DFT results

| crystal | space group | system | method | closest platinum–sulfur distance, charge state +2 [Å] | off-centre displacement of the Pt atom at charge +2 [Å] | closest platinum–sulfur distance, charge state +1 [Å] | off-centre displacement of the Pt atom at charge +1 [Å] | closest platinum–sulfur distance, charge state 0 [Å] | off-centre displacement of the Pt atom at charge 0 [Å] |
|---|---|---|---|---|---|---|---|---|---|
| zinc-blende ZnS | F-43m | Pt on Zn's site | DD-RSH-CAM | 2.28 | 0.31 | 2.35 | 0.04 | 2.34 | 0.31 |